Computed values

Ga3ScAl2N6 in P31m, neutral N vacancy (next to 1 Al and 3 Ga), 36-atom cell by DFT (PBE) → mean outward displacement of first-shell atoms from the defect site -0.042 Å, largest atomic shift in the host crystal 0.076 Å
rhombohedral ordered LiTa$_{0.5}$Nb$_{0.5}$S$_3$ in R3, rhombohedral, neutral Nb-on-Li antisite (site 2 of 2), 30-atom cell by DFT (PBEsol) → mean outward displacement of first-shell atoms from the defect site -0.077 Å, largest atomic shift in the host crystal 0.382 Å
rhombohedral Co$_3$RuSi$_4$ in R3, rhombohedral, neutral Co-on-Ru antisite, 32-atom cell by DFT (PBEsol) → mean outward displacement of first-shell atoms from the defect site -0.045 Å, largest atomic shift in the host crystal 0.075 Å
Ge3As4 in P-43m, neutral Ge vacancy, 28-atom cell by DFT (PBE) → mean outward displacement of first-shell atoms from the defect site -0.722 Å, largest atomic shift in the host crystal 0.940 Å
NaCuAs in P63/mmc, neutral Cu-on-As antisite, 24-atom cell by DFT (PBE) → mean outward displacement of first-shell atoms from the defect site 0.075 Å, largest atomic shift in the host crystal 0.075 Å
monoclinic ordered Sc$_{0.25}$In$_{0.25}$Al$_{0.5}$N in P2/m, monoclinic, neutral In-on-Al antisite (site 1 of 2), 32-atom cell by DFT (PBE) → mean outward displacement of first-shell atoms from the defect site 0.126 Å, largest atomic shift in the host crystal 0.130 Å
orthorhombic ordered Ge$_{0.125}$Si$_{0.875}$ in Amm2, orthorhombic, neutral Si-site vacancy (site 1 of 5), 32-atom cell by DFT (PBE) → mean outward displacement of first-shell atoms from the defect site -0.145 Å, largest atomic shift in the host crystal 0.402 Å
B2 IrLu in Pm$\bar{3}$m, cubic, neutral Lu-site vacancy, 32-atom cell by DFT (r2SCAN) → mean outward displacement of first-shell atoms from the defect site 0.037 Å, largest atomic shift in the host crystal 0.113 Å
monoclinic ordered Sc$_{0.6}$In$_{0.4}$N in C2/m, monoclinic, neutral N-site vacancy (next to 4 In and 2 Sc), 30-atom cell by DFT (PBE) → mean outward displacement of first-shell atoms from the defect site 0.019 Å, largest atomic shift in the host crystal 0.119 Å
monoclinic Bi$_3$SbSe$_2$Te$_4$ in Cm, monoclinic, neutral Se-site vacancy (site 1 of 2), 30-atom cell by r²SCAN+D3(BJ) → mean outward displacement of first-shell atoms from the defect site -0.128 Å, largest atomic shift in the host crystal 0.209 Å
monoclinic ordered Ge$_{0.75}$Si$_{0.25}$ in Cm, monoclinic, neutral Ge-site vacancy (site 6 of 9), 36-atom cell by DFT (PBEsol) → mean outward displacement of first-shell atoms from the defect site -0.333 Å, largest atomic shift in the host crystal 0.469 Å
cubic copper diselenide in Pa$\bar{3}$, cubic, neutral Se-on-Cu antisite, 24-atom cell by DFT (PBEsol) → mean outward displacement of first-shell atoms from the defect site 0.142 Å, largest atomic shift in the host crystal 0.143 Å